- TlGaO2(OH)2 (space group Cm, monoclinic): the RPA on parting layers (on PBEsol's orbitals, with r²SCAN+rVV10's spacing and relaxation) exfoliation energy by the RPA 62.5 meV/Å²
- BiHgO2Cl (space group P2_1/m, monoclinic): the RPA on parting layers (on PBEsol's orbitals, with r²SCAN+rVV10's spacing and relaxation) exfoliation energy by the RPA 35.7 meV/Å²
- CaBiO2Cl (space group I4mm, tetragonal): the RPA on parting layers (on PBEsol's orbitals, with r²SCAN+rVV10's spacing and relaxation) exfoliation energy by the RPA 42.2 meV/Å²